DFT results

* potassium sulfhydrate (R3m), (11-20) slab, slab thickness = 12.3 Å: LDA (remark: doubtful: it includes the strain energy of another functional's geometry) surface energy 0.27 J m-2
* SrPd3Au2 (P6/mmm), neutral Pd(i), 36 atoms/cell: PBEsol electronic density of states near the Fermi level (within about 0.4 eV) 0.604 states/eV per atom
* Sr3LaFe4O12 (Im-3m), neutral La(Sr), 40 atoms/cell: PBEsol electronic density of states near the Fermi level (within about 0.4 eV) 0.330 states/eV per atom, total magnetic moment per cell 26.59 μ_B, max. atomic spin moment ms 2.697 μ_B
* ordered Hf0.5Ti1.5VTa2C5 (Pm): HSE06 electronic density of states near the Fermi level (within about 0.4 eV) 0.252 states/eV per atom, mixing energy relative to Ti2VTa2C5 and Hf2VTa2C5 in the R3m structure 9.017 meV/atom
* RhIn5 (I4/mcm), neutral V(In) (9-fold site), 24 atoms/cell: HSE06 electronic density of states near the Fermi level (within about 0.4 eV) 0.313 states/eV per atom
* In2CuAu3Sn3 (P3m1), (11-20) slab, slab thickness = 6.9 Å: PBEsol electronic density of states near the Fermi level (within about 0.2 eV) 0.535 states/eV per atom
* GaAl2As2Sb (Imm2), (010) slab, slab thickness = 6.2 Å: LDA workfunction 4.94 eV
* GaAlBN3 (P21), neutral V(Al), relative to the pure elements, supercell of 36 atoms: SevenNet-0+D3(BJ) (machine-learned potential) defect formation enthalpy ΔHf 7.54 eV
* Ir2Sn3 (C2/c), (100) slab, slab thickness = 9.9 Å: HSE06 calculated Eg 0.00 eV
* La2Au3AgAl4 (P-4m2), neutral Ag-on-Au antisite (5-fold site), 30-atom cell: r²SCAN electronic density of states near the Fermi level (within about 0.4 eV) 0.503 states/eV per atom
* Ta2W3S9Se (R3m), neutral V(S) (site 5 of 9), 45 atoms/cell: r²SCAN electronic density of states near the Fermi level (within about 0.4 eV) 0.231 states/eV per atom
* Pt2SSe3, neutral Se vacancy (site 2 of 6) in a sheet, 36-atom cell: GFN1-xTB (tight binding) calculated largest energy gap near the Fermi level 0.583 eV, calculated energy gap between occupied and unoccupied states 0.583 eV
* Ba4Sb3 (I-43d), neutral V(Ba), 28 atoms/cell: r²SCAN electronic density of states near the Fermi level (within about 0.4 eV) 1.006 states/eV per atom
* NaLi2LaBi2 (C2/m), neutral V(Bi), relative to the pure elements, supercell of 24 atoms: PBEsol+D3 (remark: doubtful: it includes the strain energy of another functional's geometry) defect formation enthalpy ΔHf 3.59 eV
* rhombohedral diarsenic tritelluride, Ta(As), 1-in-14 replacement: r2SCAN+D3(BJ) total magnetic moment per cell 2 μ_B, max. atomic spin moment ms 0.892 μ_B
* ditantalum silicide (I4/mcm), W(Si), 1-in-8 replacement: PET-OMAD-S (machine-learned potential) energy of substitution 3.08 eV
* ZrFe6P4 (P-6m2), neutral V(Fe) (4-fold site), 33 atoms/cell: MS0 electronic density of states near the Fermi level (within about 0.4 eV) 0.484 states/eV per atom
* ordered In0.5Al0.5Se (C2/c), (001) slab, slab thickness = 7.4 Å: HSE06 electron affinity 3.33 eV
* Tl2Pb2Se3 (C2/m): PBEsol lowest ω_opt(Γ) (< 0 if imaginary) 35.75 1/cm
* In3GaAl3N7 (Cm): HSE06 calculated largest energy gap near the Fermi level 2.122 eV, calculated energy gap between occupied and unoccupied states 2.122 eV
* MgZn5S5Te (P3m1), neutral Zn(Mg), 48 atoms/cell: AM05 calculated largest energy gap near the Fermi level 0.264 eV, calculated energy gap between occupied and unoccupied states 0.264 eV
* SrAg2BiF8 (P-1), neutral V(Ag), relative to the pure elements, supercell of 36 atoms: HSE06 (remark: doubtful: it includes the strain energy of another functional's geometry) defect formation enthalpy ΔHf 2.22 eV
* HfTi2Te3 (P-62c): r2SCAN+rVV10+SOC mixing energy relative to TiTe and HfTe in the P-6m2 structure 13.71 meV/atom
* YPo (Fm-3m), Bi substituting for Po, 25% Bi: r²SCAN electronic density of states near the Fermi level (within about 0.4 eV) 0.558 states/eV per atom